Calculated properties

Within r2SCAN+rVV10, a Cl atom (in BCl2; bonded to B, and to Zn of the surface) of reacted BCl3 (split into BCl2 (on O and Zn) and Cl (on Zn)) on adsorbate-free wurtzite-type ZnO(10-10) (adsorbed at a surface density of 0.75 × 10¹⁴ per cm²) (remark: other products may be lower) is found to have an interatomic distance between bonded Cl and B atoms of 1.82 Å, a Cl–Zn bond length to the surface of 2.53 Å and a vertical offset Δz from the highest non-H atom of the pre-adsorption surface of 2.0 Å.